DFT results

## K2MgPu2Se6 [C2/m]
r2SCAN+rVV10 results
m(Pu): 4.18 Bohr magnetons

## BaYNiO4 (barium yttrium nickel oxide) [I4mm]
r2SCAN+U results
m(Ni): 1.19 Bohr magnetons

## Ba2Rh3O9 (barium rhodium oxide) [I23]
r2SCAN results
m(Rh): 0.74 Bohr magnetons

## CeOPRe [P4/nmm]
r2SCAN results
m(Ce): 0.61 Bohr magnetons
m(Re): -0.04 Bohr magnetons

## SrZnCoF6 (strontium zinc cobalt fluoride) [P-31c]
r2SCAN+U results
m(Co): 2.65 Bohr magnetons

## Y2Ru3Si (yttrium ruthenium silicide) [P63/mmc]
r2SCAN results
m(Y): -0.09 Bohr magnetons
m(Ru): 0.75 Bohr magnetons
m(Si): -0.03 Bohr magnetons

## RhPt2Cu intermetallic [I4/mmm]
r2SCAN results
m(Rh): 0.25 Bohr magnetons
m(Pt): 0.08 Bohr magnetons

## distrontium rhodate [I41/acd]
r2SCAN results
m(Rh): 0.52 Bohr magnetons

## CsUTiSe5 (cesium uranium titanium selenide) [Pmma]
r2SCAN+rVV10 results
m(U): 1.95 Bohr magnetons
m(Ti): 0.15 Bohr magnetons

## RbLaPuCl6 (rubidium lanthanum plutonium chloride) [P-31c]
r2SCAN+rVV10 results
m(La): 0.09 Bohr magnetons
m(Pu): 5.34 Bohr magnetons

## Mn17Fe12 intermetallic [I-43m]
r2SCAN results
m(Fe): 2.54 Bohr magnetons

## KNa2NpI6 (potassium sodium neptunium iodide) [R3]
r2SCAN+rVV10 results
m(Np): 3.86 Bohr magnetons

## RbCaMn2Cl8 (rubidium calcium manganese chloride) [P-3]
r2SCAN+U+rVV10 results
m(Mn): 4.04 Bohr magnetons

## Sr2PtGa [P21/m]
r2SCAN results
m(Pt): 0.06 Bohr magnetons
m(Ga): 0.05 Bohr magnetons

## FePd2Pt3 intermetallic [Cmmm]
r2SCAN results
m(Fe): 3.51 Bohr magnetons

## Cs4SrPu3O12 (cesium strontium plutonium oxide) [Im-3m]
r2SCAN results
m(Pu): 1.99 Bohr magnetons

## KZnCrCl6 [P-31c]
r2SCAN+U+rVV10 results
m(Cr): 2.74 Bohr magnetons

## Na3CrPu3S8 (sodium chromium plutonium sulfide) [R-3m]
r2SCAN results
m(Cr): 2.88 Bohr magnetons
m(Pu): 4.52 Bohr magnetons

## La4AgAl intermetallic [P4/mmm]
r2SCAN results
m(Ag): -0.04 Bohr magnetons
m(Al): -0.04 Bohr magnetons

## Cs3NbF6 (cesium niobium fluoride) [P-1]
r2SCAN results
m(Nb): 0.99 Bohr magnetons

## (NH4)2Mn(H2P2O7)2·2H2O [P-1]
r2SCAN+U+rVV10 results
m(Mn): 4.27 Bohr magnetons

## FePd14Au intermetallic [Amm2]
r2SCAN results
m(Fe): 3.61 Bohr magnetons
m(Au): 0.07 Bohr magnetons

## Ag3Ni2RhO6 [C2/m]
r2SCAN+U results
m(Ni): 1.53 Bohr magnetons
m(Rh): -0.52 Bohr magnetons

## BaNpTiO6 [P-31c]
r2SCAN results
m(Np): 1.01 Bohr magnetons
m(O): -0.04 Bohr magnetons